Computed values

With DFT-r2SCAN, we obtain for an O vacancy near the interface of SiO2 on 4H-SiC(1-100) (4.6 Å into the amorphous SiO2 from interface 2, at a site bonded to 2 Si) (remark: one site in one model; the same calculation in HSE06 missed its lab check) an effective correlation energy U (charge 0) of 1.13 eV and an effective correlation energy U (charge -1) of 0.54 eV.
With HISS, we obtain for interstitial molecular O₂ in amorphous InGaZnO₄ quenched at 3 K/ps (cavity-adjacent position occupied in the 0 charge state by spin-triplet O₂, both O atoms uncoordinated by metal) (remark: a learned potential made the glass; not checked against measurements, and a related check on crystals missed; one site in one model) an effective correlation energy U of 0.18 eV.
Calculations on O_i in a-In-Ga-O (In:Ga = 2:1) (site hosting a peroxo group at defect charge 0, one O having In neighbors at 2.26 and 2.35 Å, its partner Ga at 1.93 Å and In at 2.21 and 2.40 Å) with DFT-r2SCAN (remark: a learned potential made the glass; not checked against measurements, and a related check on crystals missed; a single hole may be bound too weakly; one site in one model; includes a lasting rearrangement of the glass) yield an effective correlation energy U of 0.00 eV.
Calculations on O_i in a-In-Zn-O (In:Zn = 5:1) (where at net charge 0 the defect is a peroxide dumbbell, its two O ends bound to In at 2.19/2.20/2.64 Å and 2.13/2.29 Å respectively) with DFT-r2SCAN (remark: a learned potential made the glass; not checked against measurements, and a related check on crystals missed; a single hole may be bound too weakly; one site in one model; includes a lasting rearrangement of the glass) yield an effective correlation energy U of -0.13 eV.
Calculations on near-interface oxygen vacancy in a-Al₂O₃/a-InGa₃Zn₂O₈ (interface 1, depth 0.7 Å into a-Al₂O₃, 3 aluminum neighbors) with TASK (remark: one site in one model; a lower structure may be missing; the same calculation in HSE06 missed its lab check) yield an effective correlation energy U (charge +1) of -0.98 eV.
With HISS, we obtain for N on O's site in amorphous In-Ga-Zn oxide (In:Ga:Zn = 2:1:1) (at an O site originally bonded to Zn at 1.91 Å, Zn at 1.95 Å, In at 2.18 Å, In at 2.28 Å) (remark: a learned potential made the glass; not checked against measurements, and a related check on crystals missed; a single hole may be bound too weakly; one site in one model) an effective correlation energy U of 0.49 eV.
With HISS, we obtain for a substitutional nitrogen impurity (N_O) in an amorphous oxide of In and Ga in the atomic ratio 1:5 (site: O, original bonds: O–Ga 1.80 Å, O–Ga 1.85 Å, O–Ga 1.95 Å) (remark: a learned potential made the glass; not checked against measurements, and a related check on crystals missed; a single hole may be bound too weakly; one site in one model) an effective correlation energy U of 1.47 eV.
With TASK, we obtain for near-interface oxygen vacancy in a-SiO₂/a-InGaZnO₄ (site with 1 Ga, 1 In and 2 Zn neighbors in amorphous InGaZnO₄, 3.3 Å away from interface 1) (remark: one site in one model; includes a wider rearrangement of the stack; not converged with the cell's size; a lower structure may be missing; the same calculation in HSE06 missed its lab check) an effective correlation energy U (charge +1) of -0.76 eV.
With DFT-r2SCAN, we obtain for the H interstitial near the SiO₂/Si(001) interface (model 2) (d = 0.1 Å into Si from interface 2, 2-fold Si coordination for q = +1, 1-fold for q = -1) (remark: one site in one model; includes a wider rearrangement of the stack; its depth differs with its charge; the same calculation in HSE06 missed its lab check) an effective correlation energy U (charge 0) of 0.23 eV.
With TASK, we obtain for an O vacancy near the interface of amorphous HfO2 on monolayer MoS2 (4.2 Å into the amorphous HfO2 from interface 1, at a site bonded to 3 Hf) (remark: one site in one model; a lower structure may be missing; the same calculation in HSE06 missed its lab check) an effective correlation energy U (charge +1) of -0.02 eV.
With DFT-r2SCAN, we obtain for a •Si≡Si_3 centre near the interface of Si(001)/SiO₂/Al:HfO₂ (0.7 Å inside the Si from interface 4, where its bottom (001) surface meets SiO₂) (remark: one site in one model; the same calculation in HSE06 failed its lab check) an effective correlation energy U (charge 0) of 0.83 eV.
Calculations on interstitial O in amorphous In-Ga oxide (In:Ga = 3:1) (at a site where it rests at charge 0 as a peroxide ion, with O bonded to Ga at 1.96 Å, In at 2.20 Å, and O bonded to Ga at 1.88 Å, In at 2.56 Å) with DFT-r2SCAN (remark: a learned potential made the glass; not checked against measurements, and a related check on crystals missed; a single hole may be bound too weakly; one site in one model) yield an effective correlation energy U of -0.34 eV.
Calculations on an interstitial O₂ molecule in a-GaZnO with Ga:Zn = 5:1 (cavity-adjacent position occupied in the 0 charge state by spin-triplet O₂, both O atoms uncoordinated by metal) with DFT-HSE06 (remark: a learned potential made the glass; not checked against measurements, and a related check on crystals missed; one site in one model) yield an effective correlation energy U of 0.48 eV.
With HISS, we obtain for O_i in a-Ga-Zn-O (Ga:Zn = 1:2) (local structure when q = 0: peroxide unit, one O bound to Ga/Zn at 1.89/1.98 Å, the other to Zn/Zn at 1.96/1.98 Å) (remark: a learned potential made the glass; not checked against measurements, and a related check on crystals missed; a single hole may be bound too weakly; one site in one model) an effective correlation energy U of -0.38 eV.
Calculations on the self-trapped-hole peroxide state (q = +2) in a-In-Ga-Zn-O with In:Ga:Zn = 1:1:4 (on atoms within a few angstroms of one oxygen site at the valence band top, originally bonded to zinc atoms at 1.87, 1.94 and 1.96 Å) with HSE06 (relaxed in HSE06) (remark: a learned potential made the glass; not checked against measurements, and a related check on crystals missed; one site in one model; a lower form of another sort isn't counted) yield an effective correlation energy U of -1.09 eV.
With DFT-HSE06, we obtain for an N vacancy near the interface of pseudomorphic Al0.25Ga0.75N on GaN(0001) (6.1 Å into the Al0.25Ga0.75N from interface 1, the Ga face, (0001), of GaN against Al0.25Ga0.75N, at a site bonded to 1 Al + 3 Ga) (remark: one site in one model; this method missed its lab check) an effective correlation energy U (charge +2) of -0.09 eV, an effective correlation energy U (charge +1) of 2.70 eV and an effective correlation energy U (charge 0) of 0.16 eV.